Calculated properties

Q: What does HSE06 ΔSCF on r2SCAN geometries give for a Ga atom (neighbours O at 1.81, 1.82, 1.89 and 1.93 Å; nearest metal Ga at 2.79 Å; 2.06 Å from the defect) at an O vacancy (charge +2; the missing O was bonded to 3 Ga; nearest metals Ga at 1.7 Å, Ga at 2.1 Å, Ga at 2.2 Å, Ga at 2.5 Å and Ga at 3.3 Å) in amorphous oxide of In and Ga in the atomic ratio 1:5 (remark: not checked against measurements; a learned potential made the glass; without the cell's charged background, about 0.2 eV higher per unit of positive charge)?
A: The core-electron binding energy shift ΔCEBE of Ga 2p from the Ga mean in the defect-free film is 0.54 eV.

Q: What does LAK ΔSCF on r2SCAN geometries give for a Ga atom (neighbours O at 1.82, 1.84, 1.90 and 1.95 Å; nearest metal Ga at 3.06 Å; 2.1 Å from the defect) at an O vacancy (charge +2; the missing O was bonded to 2 Ga and 1 Zn; nearest metals Zn at 2.1 Å, Ga at 2.1 Å, Ga at 2.5 Å, Ga at 3.1 Å and Ga at 3.7 Å) in amorphous oxide of Ga and Zn in the atomic ratio 1:1 (remark: not checked against measurements; a learned potential made the glass; includes a lasting rearrangement of the glass; without the cell's charged background, about 0.2 eV higher per unit of positive charge)?
A: The core-electron binding energy shift ΔCEBE of Ga 2p from the Ga mean in the defect-free film is 0.70 eV.

Q: What does r2SCAN ΔSCF give for a Ga atom (with a share of the trapped electrons; neighbours O at 1.91, 1.92, 2.04 and 2.08 Å; nearest metal Ga at 3.00 Å; 1.52 Å from the defect) at an O vacancy (charge 0; the missing O was bonded to 3 In and 1 Ga; nearest metals Ga at 1.5 Å, In at 2.0 Å, In at 2.4 Å, In at 2.5 Å and Ga at 3.5 Å) in amorphous oxide of In and Ga in the atomic ratio 1:1 (remark: not checked against measurements; a learned potential made the glass)?
A: The core-electron binding energy shift ΔCEBE of Ga 2p from the Ga mean in the defect-free film is -0.56 eV.

Q: What does r2SCAN ΔSCF give for a Ga atom (neighbours O at 1.80, 1.88 and 1.90 Å; H at 1.73 Å; nearest metal In at 3.21 Å; 1.73 Å from the defect) at an O vacancy holding one H (charge +1; as H on metal; the missing O was bonded to 2 In and 1 Ga; nearest metals Ga at 1.9 Å, In at 2.1 Å, In at 2.2 Å, In at 3.4 Å and In at 3.6 Å) in amorphous oxide of In and Ga in the atomic ratio 2:1 (remark: not checked against measurements; a learned potential made the glass; without the cell's charged background, about 0.2 eV higher per unit of positive charge)?
A: The core-electron binding energy shift ΔCEBE of Ga 2p from the Ga mean in the defect-free film is 0.52 eV.

Task: estimate the HSE06 ΔSCF on r2SCAN geometries result for a Ga atom (with a share of the trapped electrons; neighbours O at 1.92, 1.94 and 2.04 Å; nearest metal In at 2.76 Å; 1.43 Å from the defect) at an O vacancy with one H 2.8 Å away (charge -1; as H on metal; the missing O was bonded to 3 In and 1 Ga; the metals nearest to the vacant site are Ga at 1.4 Å, In at 2.0 Å, In at 2.5 Å, In at 3.6 Å and Ga at 3.9 Å) in amorphous multicomponent oxide with In, Ga and Zn cations in a mole ratio of 3:1:1 (remark: not checked against measurements; a learned potential made the glass; metals trap two of the electrons, and in HSE06 such forms are almost never as stable as charge +1; without the cell's charged background, about 0.2 eV higher per unit of positive charge).
Answer: core-electron binding energy shift ΔCEBE of Ga 2p from the Ga mean in the defect-free film -0.06 eV

Task: estimate the PBEsol ΔSCF on r2SCAN geometries result for gallium-site silver (AgGa) in beta-gallium sesquioxide (charge +2, on the Ga site with 6 O at 1.94 to 2.07 Å, atom: Ga with 4 O at 1.83 to 1.89 Å, 3.4 Å from the defect) (remark: such values missed their lab check, which had only other elements; less sure, as charge may have moved towards the hole).
Answer: Ga 2p BE shift referenced to the same crystallographic site in the pristine host 0.62 eV and Ga 2p XPS chemical shift vs. the mean of all gallium sites in the defect-free crystal 0.69 eV

Q: What does LAK ΔSCF on r2SCAN geometries give for a Ga atom (neighbours O at 1.82, 1.95, 2.05 and 2.18 Å; H at 1.54 Å; nearest metal Ga at 2.74 Å; 1.54 Å from the defect) at an O vacancy holding one H (charge -1; as H on metal; the missing O was bonded to 1 In and 2 Ga; nearest metals Ga at 1.5 Å, In at 1.6 Å, Ga at 2.3 Å, Ga at 3.3 Å and In at 3.4 Å) in amorphous oxide of In and Ga in the atomic ratio 1:2 (remark: not checked against measurements; a learned potential made the glass; metals trap two of the electrons, and in HSE06 such forms are almost never as stable as charge +1; without the cell's charged background, about 0.2 eV higher per unit of positive charge)?
A: The core-electron binding energy shift ΔCEBE of Ga 2p from the Ga mean in the defect-free film is 0.14 eV.

Q: What does LAK ΔSCF on r2SCAN geometries give for a Ga atom (neighbours O at 1.91, 1.91, 1.92, 1.95 and 2.01 Å; nearest metal In at 3.08 Å) in amorphous multicomponent oxide with In, Ga and Zn cations in a mole ratio of 3:2:1 (defect-free, quenched sample 5) (remark: not checked against measurements; a learned potential made the glass)?
A: The core-electron binding energy shift ΔCEBE of Ga 2p from the Ga mean in the defect-free film is 0.11 eV.